BaCaAgAuBi2 [C2/m, No. 12] by r2SCAN meta-GGA (remark: doubtful: it includes the strain energy of another functional's geometry) -> E_mix (ref. BaCaAu2Bi2 and BaCaAg2Bi2, both P-3m1) 4.069 meV atom⁻¹